DFT results

compound; symmetry; functional; mass-specific heat capacity at 300 K [J/g·K]
beta-HfMo2O8; C2/c; r2SCAN; 0.402
ordered ZnSe0.25S0.75; P-43m; r2SCAN; 0.421
GaSb; -; r²SCAN+rVV10; 0.249
Zn2SnO4; P4122; r2SCAN; 0.443